Simulation summary

ferroelectric o-phase (Pca21) Hf₀.₅Zr₀.₅O₂ (001) layer between two grounded Ti-terminated TiN (111) contacts, 8 cation planes thick, ordered alloy, rock-salt TiN strained to fit the film, abrupt single-domain model, polarization counted from cubic fluorite, with Hf in place of all the outermost cations at its top interface, polarized away from the top interface, planes counted from the interface that the polarization points away from
functional: r2SCAN+rVV10
remark: not checked against measurements; the film became distorted at an interface
mean Bader charge per cation in cation plane 1: 2.19 e
mean Bader charge per cation in cation plane 2: 2.67 e
mean Bader charge per cation in cation plane 3: 2.67 e
mean Bader charge per cation in cation plane 4: 2.67 e
mean Bader charge per cation in cation plane 5: 2.67 e
mean Bader charge per cation in cation plane 6: 2.63 e

shorted metal-ferroelectric-metal structure of Pca2_1 Hf₀.₅Zr₀.₅O₂(001) with W(110) as top and bottom electrodes, 8 cation planes thick, ordered alloy, bcc W strained to fit the film, single domain, polarization counted from cubic fluorite, with Ga in place of all the outermost cations and 1/2 O removed for each outermost cation at its top interface, polarized away from the top interface, planes counted from the interface that the polarization points away from
functional: r2SCAN+rVV10
remark: not checked against measurements; an interface reacted
mean Bader charge per cation in cation plane 1: 1.48 e
mean Bader charge per cation in cation plane 2: 2.67 e
mean Bader charge per cation in cation plane 3: 2.68 e
mean Bader charge per cation in cation plane 4: 2.68 e
mean Bader charge per cation in cation plane 5: 2.68 e
mean Bader charge per cation in cation plane 6: 2.68 e

shorted MIM structure of (001)-oriented P4mm PbTiO₃ with (110)-oriented, oxygen-terminated IrO₂ plates, 11 cation planes thick, ending in PbO, rutile IrO2 strained to fit the film, single domain, planes counted from the interface that the polarization points away from
functional: r2SCAN+rVV10
remark: not checked against measurements; an electrode reconstructed; an interface reacted
mean Bader charge per cation in cation plane 1: 1.55 e
mean Bader charge per cation in cation plane 2: 2.24 e
mean Bader charge per cation in cation plane 3: 1.42 e
mean Bader charge per cation in cation plane 4: 2.28 e
mean Bader charge per cation in cation plane 5: 1.43 e
mean Bader charge per cation in cation plane 6: 2.28 e

a shorted capacitor of monoclinic (P21/c) Hf0.5Zr0.5O2 (001) between Rh(110) electrodes, 8 cation planes thick, ordered alloy, clamped to the polar phase's lattice, twofold axis a along the polar phase's long axis, fcc Rh strained to fit the film, abrupt single-domain model, planes counted from an interface, mean of both sides
functional: r2SCAN+rVV10
remark: not checked against measurements
mean Bader charge per cation in cation plane 1: 2.51 e
mean Bader charge per cation in cation plane 2: 2.66 e
mean Bader charge per cation in cation plane 3: 2.66 e
mean Bader charge per cation in cation plane 4: 2.66 e

a shorted capacitor of wurtzite Zn0.67Mg0.33O (0001) between Ni-ended NiAl(001) electrodes, 8 cation planes thick, ordered alloy with zigzag chains of the rarer cation, CsCl-type NiAl strained to fit the film, abrupt single-domain model, planes counted from the interface that the polarization points away from
functional: r2SCAN+rVV10
remark: not checked against measurements
mean Bader charge per cation in cation plane 1: 1.40 e
mean Bader charge per cation in cation plane 2: 1.41 e
mean Bader charge per cation in cation plane 3: 1.41 e
mean Bader charge per cation in cation plane 4: 1.41 e
mean Bader charge per cation in cation plane 5: 1.41 e
mean Bader charge per cation in cation plane 6: 1.41 e

shorted metal-ferroelectric-metal structure of Pca2_1 Hf₀.₅Zr₀.₅O₂(111) with Ru(0001) as top and bottom electrodes, 6 cation planes thick, ordered alloy, hcp Ru strained to fit the film, abrupt single-domain model, polarization counted from cubic fluorite, with Al in place of the metal of the electrode's first plane at its top interface, polarized toward the top interface, planes counted from the interface that the polarization points away from
functional: r2SCAN+rVV10
remark: not checked against measurements
mean Bader charge per cation in cation plane 1: 2.57 e
mean Bader charge per cation in cation plane 2: 2.67 e
mean Bader charge per cation in cation plane 3: 2.67 e
mean Bader charge per cation in cation plane 4: 2.67 e
mean Bader charge per cation in cation plane 5: 2.67 e
mean Bader charge per cation in cation plane 6: 2.45 e

a shorted capacitor of tetragonal (P4mm) KNbO3 (001) between Co-ended CoAl(001) electrodes, 16 cation planes thick, ending in NbO2 below and KO above, CsCl-type CoAl strained to fit the film, abrupt single-domain model, polarized toward the top interface, reached by spontaneous reversal from the opposite polarity, planes counted from the interface that the polarization points away from
functional: r2SCAN+rVV10
remark: not checked against measurements
mean Bader charge per cation in cation plane 1: 2.55 e
mean Bader charge per cation in cation plane 2: 0.84 e
mean Bader charge per cation in cation plane 3: 2.85 e
mean Bader charge per cation in cation plane 4: 0.83 e
mean Bader charge per cation in cation plane 5: 2.86 e
mean Bader charge per cation in cation plane 6: 0.83 e

VN/Zn₀.₆₇Mg₀.₃₃O/VN stack in short circuit ((0001)-oriented wurtzite film, V-terminated (111) electrodes), 8 cation monolayers, zigzag cation ordering, rock-salt VN electrodes strained to the film's in-plane lattice, single-domain, planes counted in the direction of P
functional: r2SCAN+rVV10
remark: not checked against measurements; an electrode reconstructed; an interface reacted
mean Bader charge per cation in cation plane 1: 1.02 e
mean Bader charge per cation in cation plane 2: 1.36 e
mean Bader charge per cation in cation plane 3: 1.40 e
mean Bader charge per cation in cation plane 4: 1.40 e
mean Bader charge per cation in cation plane 5: 1.40 e
mean Bader charge per cation in cation plane 6: 1.40 e